Formula & Space group & Case & Method & Result \\
\hline
tetragonal Ta$_{4}$FeGa & P4/mcc & temperature: 1600 & PET-OMat, by classical dynamics at 300 K & coefficient of linear thermal expansion (CLTE) at room temperature from MD simulations using a universal machine-learning potential 9.4 ×10⁻⁶ K⁻¹ \\
MnPd5 & P-62m & - & r2SCAN & mass density 10.86 g cm⁻³; signed distance to the hull of all other phases (positive above) 30 meV atom⁻¹; E$_{coh}$ per atom 4.19 eV atom⁻¹; density of states at the Fermi level 0.76 per eV per atom \\